GaPdNb (I4mm, No. 107) / SevenNet-l3i5 (machine-learned potential) (remark: without LO-TO splitting) / highest-frequency Γ mode without LO–TO splitting 236 cm^-1
Fe9Ge (C2/m, No. 12) / PET-OMat-S (machine-learned potential) / formation enthalpy -0.05 eV atom⁻¹
AlFeCr2 (Pmmm, No. 47), (001) in-plane biaxial strain of +2.4%, no out-of-plane cell relaxation / PET-OMat-S (machine-learned potential) / E_strain 12.57 meV per atom / average in-plane stress (tensile positive) 6.934 GPa
ThNF (R-3m, No. 166), (0001) in-plane biaxial strain of +2.25% / r2SCAN meta-GGA / cell volume per atom 16.1 Å³ per atom
ordered BeS0.5Se0.5 (P-4m2, No. 115), +0.8% axial strain in the [110] direction / r2SCAN meta-GGA / E_strain 0.344 meV per atom / uniaxial stress (tension positive) 0.932 GPa
Al3AsSb2 (Imm2, No. 44), at p = 4.5 GPa / PBE0 / theoretical min. direct gap 2.352 eV
Sn2Pb3HgTe6 (C2/m, No. 12) / HSE06 hybrid DFT (remark: doubtful: it includes the strain energy of another functional's geometry) / formation enthalpy -0.32 eV atom⁻¹
ZnSiO3 (Ibam, No. 72) / DFT (PBEsol) / formation enthalpy -2.28 eV atom⁻¹; vs experiment: ZnSiO3 (orthorhombic, Pbca): formation enthalpy = -1232 kJ/mol
La2Zn3Cd (P-6m2) / rSCAN / D(E) averaged from about 0.4 eV below to about 0.4 eV above EF 0.860 states/eV per atom
AlCrMn (P4/nmm, No. 129) / r2SCAN meta-GGA (remark: without LO-TO splitting) / highest-frequency Γ mode without LO–TO splitting 418 cm^-1
W2BiCuO8 (P1, No. 1) / PET-MAD-S 1.6+D3(BJ) (machine-learned potential) / lowest zone-centre optic mode frequency (negative when imaginary) 45.43 cm^-1
tetragonal TiPbO3, (100) in-plane biaxial strain of +2% / HSE06 hybrid DFT / theoretical band gap 3.13 eV
ordered Ta0.5Nb1.5V3Al (R3m, No. 160) / r2SCAN meta-GGA / formation enthalpy -0.16 eV atom⁻¹
ReO3-type HfCaF6 / DFT (PBEsol) / cell volume per atom 19.1 Å³ per atom
orthorhombic CsPbBr3 (Pnma), +1.6% uniaxial strain along [001] / DFT (PBEsol) / E_strain 0.488 meV per atom / uniaxial stress (tension positive) 0.262 GPa
AlInS3 (R3m, No. 160), (0001) in-plane biaxial strain of +2.25% / DFT-LDA / cell volume per atom 21.4 Å³ per atom
CoSn2I6 (C2/m) / r2SCAN+rVV10 / cell volume per atom 37.9 Å³ per atom
Zr6Mn2FeRh3 (Cmmm) / r2SCAN meta-GGA / cell volume per atom 16.8 Å³ per atom
InPdSc (Cmcm, No. 63) / WC / D(E) averaged from about 0.2 eV below to about 0.2 eV above EF 0.505 states/eV per atom
CdAgPdHf (F-43m, No. 216) / r2SCAN meta-GGA / D(E) averaged from about 0.2 eV below to about 0.2 eV above EF 0.614 states/eV per atom / mean Fermi velocity ⟨vF⟩ 4.903 10⁵ m/s / Drude plasma energy ħω_p averaged over directions 4.781 eV / ρ × λ (directional average) 11.88 10⁻¹⁶ Ω m²
chalcopyrite MgSiAs2 (I-42d), -2% biaxial strain in the (110) plane / DFT (PBEsol) / E_strain 5.390 meV per atom / average in-plane stress (tensile positive) -1.778 GPa
Ag2BeGeS4 (I-42m, No. 121) / WC / theoretical min. direct gap 0.682 eV
PtRb2Se2 (Immm, No. 71), (100) in-plane biaxial strain of +3.6% / B3LYP / theoretical min. direct gap 2.839 eV / E_strain 12.10 meV per atom / average in-plane stress (tensile positive) 1.599 GPa
ordered Cs0.5K0.5S (Imm2, No. 44) / rMS-RPBEl / formation enthalpy -0.93 eV atom⁻¹
Ca3MgCu2 (P4/mmm), +1% biaxial strain in the (100) plane / DFT (PBEsol) (remark: without LO-TO splitting) / highest-frequency Γ mode without LO–TO splitting 203 cm^-1
ZnSr2Se2F2 (P-4m2, No. 115) / DFT (PBEsol) / average electron effective mass 0.26 m_0
Hg6S5Se (P31m, No. 157) / DFT (PBEsol) / bulk modulus B 58 GPa
ordered Sc0.5In0.25Ga0.25N (R3m, No. 160), +1.6% axial strain in the [0001] direction / DFT (PBEsol) / E_strain 3.093 meV per atom / uniaxial stress (tension positive) 5.930 GPa
Zr2S (P63/mmc), -0.75% uniaxial strain along [0001] / DFT-LDA / D(E) averaged from about 0.2 eV below to about 0.2 eV above EF 0.401 states/eV per atom / E_strain 0.628 meV per atom / uniaxial stress (tension positive) -1.690 GPa
ZrNbSi2Sb2 (P4mm) / DFT (PBEsol) / formation enthalpy -0.60 eV atom⁻¹
TlZnCsF4 (I4mm, No. 107) / HSE06 hybrid DFT / a-axis lattice constant 4.224 Å / c 14.83 Å / ρ 6.006 g/cc / mean distance to the closest neighbouring atom 2.278 Å
BaB2SiTe6 (P1, No. 1) / HLE17 (remark: doubtful) / harmonic mean of the directional hole effective masses 0.608 m_0